Calculated properties

formula & system & functional & remark & result \\
\hline
non-crystalline In-Zn oxide of metal composition In:Zn = 2:1 & O atom (neighbours Zn at 2.07 Å (which has 4 O), In at 2.10 Å (3 O), In at 2.13 Å (5 O), In at 2.27 Å (6 O); 4.04 Å from the defect) at an O vacancy holding one H (charge 0; as H on metal; the missing O was bonded to 3 In; nearest metals In at 2.1 Å, In at 2.2 Å, In at 2.8 Å, In at 2.9 Å and In at 3.5 Å) & HSE06 on r²SCAN geometries & not checked against measurements; a learned potential made the glass; the structure isn't a minimum in HSE06; this form is never the stable one in HSE06 & ¹⁷O a_iso -65.0 MHz; smallest-magnitude ¹⁷O A-tensor principal component -45.0 MHz; ¹⁷O hyperfine principal value (intermediate in magnitude) -46.0 MHz; principal ¹⁷O hyperfine coupling constant of largest magnitude -103 MHz \\
non-crystalline Ga-Zn oxide of metal composition Ga:Zn = 1:5 & O atom (bonded to 4 Zn; 3.70 Å from the defect) at interstitial H (charge -1; as a hydroxyl; nearest metals Zn at 2.3 Å, Zn at 2.3 Å, Zn at 2.4 Å, Zn at 2.4 Å and Zn at 2.5 Å) & DFT-r2SCAN & such values missed their lab check; a learned potential made the glass; it may ionize in a larger cell; metals trap two of the electrons, and in HSE06 such forms are almost never as stable as charge +1; includes a lasting rearrangement of the glass & ¹⁷O QCC (C_Q) -3.57 MHz; electric-field-gradient (EFG) asymmetry η 0.38 \\